DFT results

Compound	Symmetry	System	Method	Remark	Result
Hf1 N4 Ti1 Zr2	Pmm2	-	GGA-PBE	-	density of electronic states g(E) within roughly 0.4 eV on either side of the Fermi level 0.375 states/eV per atom
Cd2 Zr1	Fd-3m	Ag-for-Cd substitution, 1 in 16	GGA-PBE	doubtful	density of electronic states g(E) within roughly 0.4 eV on either side of the Fermi level 1.083 states/eV per atom
S1 Se1 Ta1	P3m1	As-for-Se substitution (site 4 of 4), 6.25% As	LDA	-	density of electronic states g(E) within roughly 0.4 eV on either side of the Fermi level 0.631 states/eV per atom
In6Al2N7As	Cm	Ge substituting for In (site 5 of 6), 1 in 12	GGA-PBE	-	density of electronic states g(E) within roughly 0.4 eV on either side of the Fermi level 0.109 states/eV per atom
Al1 Ga3 N3 P1	P3m1	-	GGA-PBEsol	-	density of electronic states g(E) within roughly 0.4 eV on either side of the Fermi level 0.059 states/eV per atom
Cd1 O6 Sn5	Pmm2	Bi-for-Sn substitution (site 2 of 3), 1 in 10	GGA-PBE	-	density of electronic states g(E) within roughly 0.4 eV on either side of the Fermi level 0.126 states/eV per atom
Hf3 Se8 Sn1	P-3m1	neutral vacant Hf site, 36-atom cell	rev-vdW-DF2	-	density of electronic states g(E) within roughly 0.4 eV on either side of the Fermi level 0.434 states/eV per atom
In1 Pb1 Pt5	P4/mmm	-	GGA-PBE	-	density of electronic states g(E) within roughly 0.4 eV on either side of the Fermi level 0.492 states/eV per atom
Mo1 S2 Se2 V1	P3m1	neutral vacant Se site (next to 3 V), 24-atom cell	LDA	-	density of electronic states g(E) within roughly 0.4 eV on either side of the Fermi level 0.275 states/eV per atom; M_tot per cell 0.002 μ_B; maximum local spin moment 0.002 μ_B
LaAl2Ge2	P-3m1	neutral Ge-on-Al antisite, under -1.5% of biaxial strain in the (0001) plane, 45-atom cell	r²SCAN	-	density of electronic states g(E) within roughly 0.4 eV on either side of the Fermi level 0.342 states/eV per atom
NaFeAs	P4/nmm	W substituting for Na, 1 in 8	GGA-PBE	-	density of electronic states g(E) within roughly 0.4 eV on either side of the Fermi level 0.732 states/eV per atom; M_tot per cell 0.001 μ_B; maximum local spin moment 1.914 μ_B
HfNbZrTiO8	Pm	-	GGA-PBEsol	doubtful	density of electronic states g(E) within roughly 0.4 eV on either side of the Fermi level 0.274 states/eV per atom; spin polarization near E_F 70.93 %
AgCu2Al	P3m1	neutral Ag vacancy, 36-atom cell	GGA-PBE	-	density of electronic states g(E) within roughly 0.4 eV on either side of the Fermi level 0.329 states/eV per atom
C1 Si1	Cm	Ga-for-Si substitution (site 5 of 5), 1 in 15	GGA-PBE	-	density of electronic states g(E) within roughly 0.4 eV on either side of the Fermi level 0.071 states/eV per atom
Ba1 Ge5	Imma	As-for-Ge substitution (site 1 of 3), 3.33% As	GGA-PBEsol	-	density of electronic states g(E) within roughly 0.4 eV on either side of the Fermi level 0.296 states/eV per atom
Ca3Hf3Al2C2	P-4m2	-	GGA-PBEsol	-	density of electronic states g(E) within roughly 0.4 eV on either side of the Fermi level 0.420 states/eV per atom